Computed values

With r2SCAN-D4/SMD//B3LYP-D4, we obtain for Si–O bond cleavage in Si(OH)3-OPO(OH)2 (a cluster model of phosphosilicate glass) by H2F3⁻ in aqueous solution (associative pathway, 3 additional explicit waters, etchant concentration 1 mol/L) (remark: this method missed its lab check; the change with temperature is unreliable) a log10 of the Eyring rate constant per bond (s⁻¹) at 80 °C and 1 M etchant of 7.2.

With PBE0-D3(BJ)/SMD//B3LYP-D4, we obtain for acid hydrolysis of the Si–O bond in the low-k organosilicate cluster model Si(CH3)(OH)2-OSiH3 by aqueous H3O⁺ (associative path, 1 extra explicit water, 1 M etchant) (remark: this method missed its lab check; the change with temperature is unreliable; with so few waters the barrier may be far off) a log10 of the Eyring rate constant per bond (s⁻¹) at 80 °C and 1 M etchant of -0.6 and a log10 of the Eyring rate constant per bond (s⁻¹) at 160 °C and 1 M etchant of 0.6.